1. LaInOTe (No. 160): DFT (PBEsol) directionally averaged hole effective mass (harmonic mean) 0.393 mₑ